Calculated properties

| Crystal | Space group | Theory | Result |
|---|---|---|---|
| KPdScCl6 | P312 | r2SCAN+rVV10 shifted to the HSE06 gap | theoretical absorption threshold measured from the band-gap energy 0.12 eV; optical absorption edge at 10 μm⁻¹ (direct transitions only) 3.56 eV; α at 589 nm (direct transitions only) 0.00 per μm; photovoltaic efficiency limit of a 0.5 μm film from direct optical transitions 3.2 % |
| molybdic anhydride | Cmcm, orthorhombic | r2SCAN+rVV10 shifted to the HSE06 gap | theoretical absorption threshold measured from the band-gap energy 0.95 eV; optical absorption edge at 10 μm⁻¹ (direct transitions only) 2.19 eV; photovoltaic efficiency limit of a 0.5 μm film from direct optical transitions 9.8 % |
| Hg2SnSe4 | I-42m, tetragonal | r2SCAN+rVV10 shifted to the HSE06 gap | theoretical absorption threshold measured from the band-gap energy 0.03 eV; optical absorption edge at 10 μm⁻¹ (direct transitions only) 2.32 eV; α at 589 nm (direct transitions only) 8.0 per μm; photovoltaic efficiency limit of a 0.5 μm film from direct optical transitions 31.0 % |
| Ge2SiAs3 | C2/m | r2SCAN+rVV10 shifted to the HSE06 gap | theoretical absorption threshold measured from the band-gap energy 0.46 eV; optical absorption edge at 10 μm⁻¹ (direct transitions only) 2.31 eV; α at 589 nm (direct transitions only) 5.1 per μm; photovoltaic efficiency limit of a 0.5 μm film from direct optical transitions 19.9 % |
| Ag3VS4 | C2/c, monoclinic | r2SCAN shifted to the HSE06 gap | theoretical absorption threshold measured from the band-gap energy 0.44 eV; optical absorption edge at 10 μm⁻¹ (direct transitions only) 1.87 eV; α at 589 nm (direct transitions only) 19 per μm; photovoltaic efficiency limit of a 0.5 μm film from direct optical transitions 20.2 % |
| TlCdSeCl | P3m1, trigonal | r2SCAN+rVV10 shifted to the HSE06 gap | theoretical absorption threshold measured from the band-gap energy 0.13 eV; optical absorption edge at 10 μm⁻¹ (direct transitions only) 3.11 eV; α at 589 nm (direct transitions only) 0.00 per μm; photovoltaic efficiency limit of a 0.5 μm film from direct optical transitions 12.2 % |
| Sr4Sb2O | P21/m, monoclinic | r2SCAN+rVV10 shifted to the HSE06 gap | theoretical absorption threshold measured from the band-gap energy 0.26 eV; optical absorption edge at 10 μm⁻¹ (direct transitions only) 2.03 eV; α at 589 nm (direct transitions only) 11 per μm; photovoltaic efficiency limit of a 0.5 μm film from direct optical transitions 25.9 % |
| C12H24Br2FeN24O6 | P-1, triclinic | r2SCAN+rVV10 shifted to the HSE06 gap | theoretical absorption threshold measured from the band-gap energy 0.00 eV; optical absorption edge at 10 μm⁻¹ (direct transitions only) 1.98 eV; α at 589 nm (direct transitions only) 16 per μm; photovoltaic efficiency limit of a 0.5 μm film from direct optical transitions 19.3 % |
| Na3NiIn2O6 | C2/m, monoclinic | r2SCAN+U shifted to the HSE06 gap | theoretical absorption threshold measured from the band-gap energy 0.09 eV; optical absorption edge at 10 μm⁻¹ (direct transitions only) 2.87 eV; α at 589 nm (direct transitions only) 0.00 per μm; photovoltaic efficiency limit of a 0.5 μm film from direct optical transitions 9.7 % |
| BiCuZrS4 | Imma, orthorhombic | r2SCAN shifted to the HSE06 gap | theoretical absorption threshold measured from the band-gap energy 0.41 eV; optical absorption edge at 10 μm⁻¹ (direct transitions only) 2.12 eV; α at 589 nm (direct transitions only) 9.6 per μm; photovoltaic efficiency limit of a 0.5 μm film from direct optical transitions 21.8 % |
| HgIF | P21/m, monoclinic | r2SCAN+rVV10 shifted to the HSE06 gap | theoretical absorption threshold measured from the band-gap energy 0.28 eV; optical absorption edge at 10 μm⁻¹ (direct transitions only) 2.94 eV; α at 589 nm (direct transitions only) 2.9 per μm; photovoltaic efficiency limit of a 0.5 μm film from direct optical transitions 18.9 % |
| RbAg2PSe4 | I222, orthorhombic | r2SCAN+rVV10 shifted to the HSE06 gap | theoretical absorption threshold measured from the band-gap energy 1.19 eV; optical absorption edge at 10 μm⁻¹ (direct transitions only) 3.01 eV; α at 589 nm (direct transitions only) 0.28 per μm; photovoltaic efficiency limit of a 0.5 μm film from direct optical transitions 9.2 % |